DFT results

| Formula | Space group | System | Functional | Remark | Result | expt. |
|---|---|---|---|---|---|---|
| Mg2Cd3S4Se | I-4m2, no. 119 | - | PBEsol | - | density 4.007 g cm⁻³; average nearest-neighbor distance 2.501 angstrom; unit-cell edge length a 4.119 angstrom; cell length c 28.97 angstrom; Cd-site bond length averaged over the 4 nearest neighbours 2.527 angstrom | - |
| Zr3Co2Cu | Cmmm, no. 65 | - | PBEsol | - | formation energy per atom -0.25 eV atom⁻¹ | - |
| KCr2F7 | Cmmm, no. 65 | same cell size and shape as KTi2F7 | r2SCAN | - | average nearest-neighbor distance 2.027 angstrom; Cr-site bond length averaged over the 7 nearest neighbours 2.027 angstrom | - |
| double perovskite MgLa2GeO6 | - | - | vdW-DF-cx | doubtful | harmonic mean of the directional hole effective masses 1.666 m0 | - |
| Mg2Sc2Li | I4/mmm, no. 139 | same cell size and shape as Mg2Sc2Cu | PBEsol+SOC | - | DOS within ~0.2 eV of EF 1.090 states/eV per atom | - |
| Zr4Ag3Pt5Sn4 | P-43m, no. 215 | - | PBEsol+SOC | - | DOS within ~0.4 eV of EF 0.421 states/eV per atom | - |
| Ti4MnMoNi2 | P4/mmm | - | OFR2 | - | volume per atom 13.7 Å³/atom | - |
| Ga2AsSb | Aem2, no. 39 | - | HSE06 | - | calculated bandgap energy 0.89 eV | GaAs0.5Sb0.5 (alloy, F-43m): band gap = 0.81 eV |
| SrLa2Se2F4 | I4/mmm, no. 139 | - | PBEsol | - | volume per atom 18.6 Å³/atom | - |
| CsKNaAs | P-3m1, no. 164 | - | PBEsol | doubtful | harmonic mean of the directional hole effective masses 0.993 m0 | - |
| cubic Pb2ScNbO6 | Fm-3m, no. 225 | - | WC | doubtful: it includes the strain energy of another functional's geometry | formation energy per atom -2.40 eV atom⁻¹ | - |
| TaMnCo2 | P4/mmm, no. 123 | parallel spin alignment | PBEsol | - | volume per atom 12.0 Å³/atom | - |